DFT results

PdCoGe4 (R-3m) / hybrid DFT (HSE06) (remark: without LO-TO splitting) / highest zone-center phonon: 250 cm-1
Rh2Sb (Fm-3m) / BEEF-vdW / formation energy: -0.3 eV/atom
Ti2TaSi2 (P4/mbm) / hybrid DFT (HSE06) / lowest optical phonon at the zone centre (negative if imaginary): 91.32 cm⁻¹
D03 GaFe3 / MACE-MPA-0 (machine-learned potential) / lowest optical phonon at the zone centre (negative if imaginary): 194.8 cm⁻¹